Task: estimate the r2SCAN+rVV10 result for Al2MnO4 spinel.
Answer: volume 9.8 Å³ per atom